[DFT (r2SCAN)] Al₂CrV₆ (P3̄m1, trigonal): plasma frequency = 1.90 eV, rms Fermi velocity = 1.50 ×10⁵ m/s, resistivity times mean free path = 21.9 ×10⁻¹⁶ Ω m², lowest plasma frequency = 1.65 eV, highest plasma frequency = 2.02 eV, resistivity times mean free path along best axis = 19.6 ×10⁻¹⁶ Ω m²
[DFT (r2SCAN)] PtCaF₅ (C2/c, monoclinic): hole mass (along c) = 0.44 m_e, hole mass (along b) = 8.1 m_e
[DFT (r2SCAN)] CrPd6Au5 (P2/m): mean Bader basin volume (Cr) = 11.0 Å³, mean Bader basin volume (Pd) = 15.5 Å³, mean Bader basin volume (Au) = 17.5 Å³
[r2SCAN shifted to the HSE06 gap] Gd5AgS8 (I-4): theoretical onset above band gap = 0.44 eV, onset of direct absorption at 10 per μm = 3.11 eV, direct absorption at 589 nm = 0.00 per μm, efficiency of an ideal solar cell 0.5 μm thick by direct absorption = 5.9 %